DFT results

gaseous MnCp(C2H4)(CO)2⁺, doublet, cation of: dicarbonyl(cyclopentadienyl)(ethylene)manganese; ωB97X-D3(BJ); shortest Mn-C distance (center to ligand): 1.863 Å; longest Mn-C distance (center to ligand): 2.267 Å; C-Mn-C angle: 88 degrees; smallest C-Mn-C2H4 angle: 94 degrees; largest C-Mn-C2H4 angle: 96 degrees; smallest C-Mn-Cp angle: 119 degrees